Calculated properties

Q: What does r²SCAN molecular dynamics give for the recoil ejection of Cl from the surface of Si(100)-(2×1), with one OH and one H on each dimer, and every OH on the same side of the row, then modified (OH replaced by Cl: 0.8 per nm²) (kick along the outward normal to the Cl atom, which has 1 Cl-Si bond to the surface and lies 0.14 Å below the highest atom, 1.18 nm² cell at 0 K) (remark: this method missed its lab check on differences between elements' cohesive energies)?
A: The critical recoil energy is 4.81 eV and the recoil threshold in units of the frozen-atom removal energy is 1.16.